DFT results

* amorphous HfO2 with 6.7 OH/nm², reaction [C4H7O2]* + HfCl4 → Cl* + [C4H7O2]HfCl3* at a full inhibitor layer of butanoic acid (bound by nPrCOOH + OH* → C4H7O2* + H2O; 5.0 per nm²), 1.19 nm² supercell, gas pressure 10 Pa: transition-state theory on r2SCAN+rVV10 (remark: not checked against measurements; a higher saddle may lie on the way; an unconfirmed saddle; in the adsorbed product the ligand only bridges to the surface; one patch of a glass that a learned potential made; the product can fall back, so it assumes a further step that takes 1 s; with estimated vibrations) log10(r_net / s⁻¹) per site at 150 °C, competing reactions neglected -12.1, log10(r_net / s⁻¹) per site at 250 °C, competing reactions neglected -12.4, log10(r_net / s⁻¹) per site at 350 °C, competing reactions neglected -12.5
* W(110)-(2×1)-O (0.5 ML, threefold hollow sites), reaction Ru(tmm)(CO)3 → C7H5O3Ru* + H* (by C-H scission, on the surface's metal atoms; Ru(tmm)(CO)3 = tricarbonyl(trimethylenemethane)ruthenium), surface cell area 1.13 nm²: optB88-vdW//r2SCAN+rVV10 (remark: r2SCAN+rVV10 missed its lab check on barriers; a structure isn't fully relaxed; the saddle may be that of another motion) ΔETS (vs. separated reactants) 0.09 eV
* bare TiN(100) surface, hydridodimethylaluminium adsorbed on a full inhibitor layer of aniline (bound by aniline → C6H6N* + ½ H2; 4.5 per nm²), 1.78 nm² supercell, gas pressure 10 Pa: transition-state theory on optB88-vdW//r2SCAN+rVV10 (remark: not checked against measurements; with estimated vibrations) log10 of the equilibrium fractional coverage by the intact molecule at 250 °C, ignoring reactions -9.4
* clean Ru(0001) surface, reaction [C11H26NSi]* + HfCp(NMe2)3 → NMe2* + [C11H26NSi]Hf(C5H5)(NMe2)2* (HfCp(NMe2)3 = (cyclopentadienyl)tris(dimethylamido)hafnium) at a full inhibitor layer of (dimethylamino)dimethyl(octyl)silane (bound by SiMe2(nOct)(NMe2) → SiC12H28N* + ½ H2; 1.9 per nm²), less one molecule per cell,, 1.57 nm² supercell, gas pressure 10 Pa: transition-state theory on optB88-vdW//r2SCAN+rVV10 (remark: not checked against measurements; from a constrained structure, not a true saddle; the final products' energy is unknown; the reference layer relaxed to a lower form; with estimated vibrations) log10(r_net / s⁻¹) per site at 150 °C, competing reactions neglected -30.3, log10(r_net / s⁻¹) per site at 250 °C, competing reactions neglected -24.8, log10(r_net / s⁻¹) per site at 350 °C, competing reactions neglected -21.9
* clean Cu(111) surface, HfCl4 adsorbed on a full inhibitor layer of octylphosphonic acid (bound by OctPO3H2 → PC8H18O3* + ½ H2; 5.4 per nm²), 1.48 nm² supercell, gas pressure 10 Pa: transition-state theory on rev-vdW-DF2//r2SCAN+rVV10 (remark: not checked against measurements; with estimated vibrations) log10 of the equilibrium fractional coverage by the intact molecule at 250 °C, ignoring reactions -10.8
* amorphous SiO2 with 4.1 OH/nm², reaction O-[C10H23Si]* + HfCp(NMe2)3 → O-Hf(C5H5)(NMe2)2* + [C10H23Si]NMe2 (HfCp(NMe2)3 = (cyclopentadienyl)tris(dimethylamido)hafnium) at a full inhibitor layer of (dimethylamino)dimethyl(octyl)silane (bound by SiMe2(nOct)(NMe2) + H* → SiC10H23* + C2H7N; 2.8 per nm²), surface cell area 1.45 nm²: r2SCAN+rVV10 (remark: an unconfirmed saddle; one patch of a glass that a learned potential made; the slab has a lower form) reacting Si–N bond distance at the saddle point 1.89 Å, reacting Hf–O bond distance at the saddle point 2.51 Å, reacting Si–O bond distance at the saddle point 2.22 Å, reacting Hf–N bond distance at the saddle point 2.31 Å